DFT results

According to optB88-vdW//rev-vdW-DF2, the reaction Mo(CH3NCH2)(N(CH3)2)* → Mo(N(CH3)2)* + CH3NCH2* on Si-terminated Mo5Si3(110) (remark: this method puts whole depositions too far uphill) has a reaction energy with each species adsorbed separately of -0.23 eV.
According to optB88-vdW//rev-vdW-DF2, the reaction Ta((CH3)3CN)(N(CH3)2)* → Ta(N(CH3)2)* + (CH3)3CN* on Al-terminated Al3Ta(110) precovered with 17.2 Al per nm² (1.4 nm² of surface per periodic cell) (remark: this method puts whole depositions too far uphill; the surface itself rearranges; an adsorbed state may be short-lived) has a reaction energy with each species adsorbed separately of -0.35 eV.
According to rev-vdW-DF2//r2SCAN+rVV10, the reaction I* + H* → HI(g) (recombinative desorption) at the two atoms of one dimer (Ge-I and Sn-H) on otherwise Cl-passivated Ge(001)-2×1 surface (cell cross-section 2.56 nm² parallel to the surface) (remark: not checked against measurements) has an energy change of reaction, final state = separated products of 1.38 eV, a ΔE(ads. products), pre-desorption reaction energy of 0.66 eV and a product desorption energy of 0.72 eV.
According to optB88-vdW//rev-vdW-DF2, the surface reaction CO(ads) → C(ads) + O(ads) on Ir(111) with CO preadsorbed at a coverage of 7.8 nm⁻² (1.03 nm² of surface per periodic cell) (remark: not checked against measurements; the layer rearranges into a higher form than its reference, and a lower one may exist) has a reaction energy with each species adsorbed separately of 1.53 eV.